DFT results

Within r2SCAN with semicore states, an O atom (bonded to 3 In at 2.09 to 2.14 Å) in low-density non-crystalline InGaZnO<sub>4</sub> (mass density 5.24 g/cm³) (pristine, quenched model 5) (remark: such values missed their lab check; a learned potential made the glass) is found to have a quadrupole coupling C_Q of ¹⁷O of 6.32 MHz.